Simulation summary

compound  space group  case  method  remark  Cauchy shear stress at 1.4% shear strain [GPa]  Cauchy shear stress at 3.5% shear strain [GPa]  Cauchy shear stress at 7% shear strain [GPa]  Cauchy shear stress at 10.5% shear strain [GPa]  Cauchy shear stress at 14% shear strain [GPa]  Cauchy shear stress at 17.5% shear strain [GPa]
RuO2  #136  rutile-type structure, shear on (010) along [001], other stresses relaxed  DFT (r2SCAN)  run without spin, though a magnetic state lies lower at the highest stress  1.72  4.31  8.58  12.8  16.8  20.7
GaP  #216  pure shear stress on the (111) plane in the [11-2] direction  DFT-PBEsol  -  0.60  1.45  2.73  3.84  4.77  5.53